DFT results

We ran r2SCAN+U on trigonal Cs2LiPuBr6 (P-3m1) and found that its nearest-neighbour bond length d(Li–Br) is 2.78 angstrom, its nearest-neighbour bond length d(Pu–Br) is 2.86 angstrom and its nearest-neighbour bond length d(Cs–Br) is 3.91 angstrom.